Relaxed structures from a DFT study of Hf on Ga's site next to Zn on Ga's site in Ga2O3 (C2/m)

They can include metastable forms and reference structures, such as a clean host or a free molecule. Learned potentials proposed many of the starting structures, and made any amorphous part.

A periodic cell (Ga66HfO102Zn), relaxed in r2SCAN:
170
Lattice="-3.3555 -4.5596 -11.2827 -1.3864 -12.1589 5.6413 -10.8701 6.0794 -5.6413" pbc="T T T"
Ga -13.51 1.518 -15.254
O -13.049 -4.566 -13.491
O -13.059 -1.519 -13.486
O -13.029 1.531 -13.483
Ga -10.186 -0.003 -12.952
Ga -10.184 -3.045 -12.945
O -9.195 -4.57 -12.658
O -9.197 -1.527 -12.662
Ga -13.422 -6.081 -12.337
Ga -13.402 -3.045 -12.334
Ga -13.389 0.006 -12.327
O -11.525 -6.085 -11.648
O -5.386 -4.573 -11.636
O -11.525 -3.043 -11.644
O -11.522 -0.007 -11.635
O -13.587 -7.599 -10.936
O -7.442 -6.087 -10.937
O -13.582 -4.563 -10.932
O -7.447 -3.069 -10.922
O -13.577 -1.52 -10.928
Ga -11.702 -7.596 -10.26
Ga -11.703 -4.548 -10.252
Ga -11.694 -10.657 -10.246
Ga -5.544 -6.077 -10.239
Ga -5.551 -3.042 -10.235
Ga -11.693 -1.516 -10.235
Ga -11.683 1.517 -10.231
O -9.79 -7.594 -9.894
O -3.635 -6.078 -9.903
O -9.797 -4.54 -9.923
O -9.793 -1.52 -9.901
O -9.772 1.514 -9.91
Ga -8.806 -9.146 -9.723
Ga -8.803 -6.053 -9.688
Ga -8.786 -3.029 -9.629
Ga -8.774 -0.01 -9.627
O -12.06 -12.173 -9.087
O -12.075 -9.119 -9.121
O -5.894 -7.589 -9.071
O -12.063 -6.071 -9.103
O -5.905 -4.565 -9.078
O -12.056 -3.038 -9.08
O -5.893 -1.535 -9.067
O -12.048 0.003 -9.075
O -12.03 3.039 -9.07
O -8.25 -9.113 -7.985
O -8.241 -12.285 -7.898
O -8.335 -5.998 -7.9
O -8.326 -3.016 -7.852
O -8.324 0.008 -7.845
Ga -5.451 -13.681 -7.305
Ga -5.463 -10.642 -7.285
Ga -11.682 -9.161 -7.34
Ga -5.364 -7.594 -7.313
Ga -11.657 -6.045 -7.328
Ga -5.442 -4.555 -7.308
Ga -11.582 -3.031 -7.31
Ga -5.445 -1.52 -7.3
Ga -11.573 0.003 -7.304
Ga -11.567 3.041 -7.297
O -10.642 -10.621 -7.054
O -10.698 -7.605 -7.059
O -4.456 -12.162 -7.025
O -4.431 -9.133 -7.022
O -4.422 -6.055 -7.018
O -10.596 -4.566 -7.03
O -4.452 -3.039 -7.005
O -10.584 -1.518 -7.018
O -10.579 1.52 -7.015
O -10.574 4.56 -7.022
Ga -8.662 -13.693 -6.686
Zn -8.672 -10.732 -6.731
Hf -8.687 -7.65 -6.744
Ga -8.685 -4.497 -6.679
Ga -2.554 -3.037 -6.675
Ga -8.675 -1.498 -6.691
Ga -8.671 1.52 -6.683
O -6.76 -13.711 -5.987
O -12.936 -9.112 -5.979
O -6.704 -7.572 -6.003
O -12.929 -6.07 -5.987
O -6.785 -4.558 -6.008
O -6.783 -1.521 -5.998
O -6.786 1.513 -5.992
O -6.733 -10.624 -5.938
O -8.834 -6.027 -5.264
O -2.701 -4.556 -5.283
O -8.842 -3.03 -5.286
O -2.715 -1.515 -5.274
O -8.84 -0.001 -5.282
O -8.835 3.036 -5.283
O -8.82 -12.261 -5.246
O -8.82 -9.043 -5.189
Ga -6.955 -12.165 -4.598
Ga -6.923 -9.16 -4.554
Ga -13.082 -7.598 -4.583
Ga -6.915 -6.062 -4.575
Ga -6.943 -3.031 -4.601
Ga -6.953 0.001 -4.591
Ga -6.952 3.03 -4.592
O -5.024 -15.209 -4.257
O -11.162 -7.592 -4.283
O -5.016 -6.071 -4.265
O -11.167 -4.556 -4.277
O -5.037 -3.04 -4.264
O -11.166 -1.516 -4.272
O -5.047 -0.002 -4.26
O -11.159 1.524 -4.265
O -5.034 -12.167 -4.248
O -5.018 -9.122 -4.245
Ga -4.042 -13.684 -3.972
Ga -4.038 -10.65 -3.974
Ga -4.033 -7.599 -3.978
Ga -10.182 -6.068 -3.963
Ga -4.03 -4.552 -3.982
Ga -10.181 -3.035 -3.979
Ga -4.051 -1.516 -3.976
Ga -10.175 0.001 -3.976
Ga -10.161 3.04 -3.977
Ga -10.19 -9.123 -3.948
O -7.309 -10.657 -3.406
O -7.257 -7.59 -3.44
O -7.288 -4.548 -3.44
O -7.304 -1.524 -3.44
O -7.312 1.512 -3.431
O -3.565 -13.679 -2.196
O -3.566 -10.647 -2.199
O -9.706 -9.117 -2.189
O -3.564 -7.6 -2.207
O -9.695 -6.08 -2.204
O -3.556 -4.558 -2.215
O -9.701 -3.042 -2.211
O -3.567 -1.526 -2.21
O -3.573 1.491 -2.202
Ga -6.819 -7.594 -1.658
Ga -6.827 -4.555 -1.669
Ga -6.836 -1.524 -1.67
Ga -6.83 -10.641 -1.642
O -5.84 -12.162 -1.357
O -5.832 -9.119 -1.378
O -5.827 -6.07 -1.379
O -11.961 -4.562 -1.383
O -5.833 -3.038 -1.367
Ga -3.911 -6.082 -1.059
Ga -3.912 -3.043 -1.063
Ga -3.942 -12.158 -1.035
Ga -3.924 -9.119 -1.046
Ga -10.054 -7.598 -1.041
Ga -10.058 -4.559 -1.049
Ga -3.923 -0.008 -1.048
O -2.04 -9.12 -0.361
O -8.165 -7.601 -0.367
O -2.033 -6.076 -0.355
O -8.162 -4.558 -0.368
O -2.031 -3.037 -0.353
O -4.091 -7.596 0.348
O -10.222 -6.086 0.348
O -4.08 -4.557 0.324
O -4.101 -10.635 0.366
Ga -2.212 -10.636 1.051
Ga -2.209 -7.596 1.054
Ga -2.198 -4.559 1.055
O -6.437 -9.138 1.352
O -6.431 -6.112 1.358
Ga -5.436 -10.643 1.672
Ga -5.423 -7.632 1.663
O -2.554 -12.159 2.21
O -2.537 -9.124 2.199
O -2.543 -6.074 2.21
Ga -2.086 -12.159 3.983
